Crystal & Space group & Case & Theory & Remark & Energy of substitution [eV] \\
\hline
alpha-Cu$_3$O$_8$V$_2$ & - & tellurium replacing vanadium (Te$_\text{V}$), 1 of 4 replaced & GGA-PBEsol & doubtful: two programs disagree under PBEsol & 5.66 \\
Ti2Si3 & Fmmm & Sb substituting for Si (site 1 of 2), 1 in 18 & SevenNet-0 (machine-learned potential) & - & -0.46 \\
wurtzite-stannite Cu$_2$Se$_4$SiZn & - & lead replacing silicon (Pb$_\text{Si}$), 1 of 4 replaced & HSE & doubtful: it includes the strain energy of another functional's geometry & 1.29 \\
Fe$_4$Mn$_3$ & R3 & nickel replacing iron (Ni$_\text{Fe}$) (site 2 of 2), 1 of 20 replaced & GGA-PBEsol & doubtful & 0.11 \\